First-principles data

According to r2SCAN meta-GGA, CsTl4F5 (C2/m) has a density of 6.80 g/cm³, an energy above competing phases of 56 meV/atom and a cohesive energy of 3.36 eV/atom. At the r2SCAN meta-GGA level, EuPtBi (P6₃/mmc) shows a density of 11.60 g/cm³, an energy above competing phases of 72 meV/atom, a cohesive energy of 4.23 eV/atom and a states at Fermi level of 0.85 per eV per atom. At the GGA-PBEsol level, TlInS2 (I4/mcm) shows a net magnetic moment of 0.00 μB per atom. According to r2SCAN+rVV10, Pb2IBrF2 (P4mm) has a formation energy of -1.78 eV per atom. According to r2SCAN meta-GGA, RbSn₃As₃ (Cmc2₁) has a shear modulus of 12 GPa and a Young's modulus of 30 GPa. At the HSE06 hybrid DFT level, K₂LiAlP₂ (Ibam) shows a calculated band gap of 2.64 eV. At the GGA-PBEsol level, B2 FeCo (Pm-3m) shows a phonon-limited resistivity at 300 K along the best direction of 2.44 μΩ cm, a mean spin polarisation of a current that phonons alone scatter of 94 %, a size of the mean spin polarisation of a current that phonons alone scatter of 94 % and a largest spin polarisation along any direction of a current that phonons alone scatter of 94 %. According to r2SCAN meta-GGA, NdSb (Fm-3m) (remark: 4f levels left out) has a calculated band gap of 0.00 eV.